Simulation summary

PbTi3O7 (P21/m, monoclinic) | r²SCAN | Debye sound velocity: 3.96 km s⁻¹ | longitudinal sound velocity along the fastest direction: 7.43 km s⁻¹ | slowest speed of sound in any crystal direction: 3.14 km s⁻¹ | polycrystalline specific acoustic impedance ρv_L: 37.8 MRayl | κ_min (Cahill, 300 K): 1.19 W/(m·K)
NaNi4P3 (P4/mmm, tetragonal) | r²SCAN | net magnetization: 0.00 μ_B/atom